{"formula": "Au2Pd4Sr", "sg": "I4/mmm", "xc": "r2SCAN", "states at the Fermi level [per eV per atom]": 0.32}
{"formula": "ZnCoMg", "sg": "Imma", "xc": "r2SCAN", "states at the Fermi level [per eV per atom]": 0.36}
{"formula": "Cr2GeN", "sg": "Cmcm", "xc": "r2SCAN", "states at the Fermi level [per eV per atom]": 0.69}
{"formula": "Ni6Sb2P", "sg": "P-62m", "xc": "r2SCAN", "states at the Fermi level [per eV per atom]": 0.67}
{"formula": "RuB", "sg": "P63/mmc", "xc": "r2SCAN", "states at the Fermi level [per eV per atom]": 0.24}
{"formula": "ScRu4Sn6", "sg": "I-42m", "xc": "r2SCAN", "states at the Fermi level [per eV per atom]": 0.65}
{"formula": "V3MnS6", "sg": "P6_322", "xc": "r2SCAN", "states at the Fermi level [per eV per atom]": 0.36}
{"formula": "AuCu2Sc3", "sg": "P4/mmm", "xc": "r2SCAN", "states at the Fermi level [per eV per atom]": 0.62}